Simulation summary

Calculations on cubic EuH$_6$IrRb [F$\bar{4}$3m, cubic] with r²SCAN yield a number of 5d electrons per iridium atom in filled states of 8.0, a mean energy of the filled iridium 5d states measured from the valence band edge of -3.74 eV, a number of 1s electrons per hydrogen atom in filled states of 1.2 and a mean energy of the filled hydrogen 1s states measured from the valence band edge of -4.86 eV.